DFT results

Within DFT-r2SCAN, F on O's site next to N on O's site in α-Al2O3 (R-3c) (charge 0, atom: F with 4 Al at 1.87 to 2.26 Å, part of the defect) is found to have a Bader charge of F (ground state) of -0.94 e.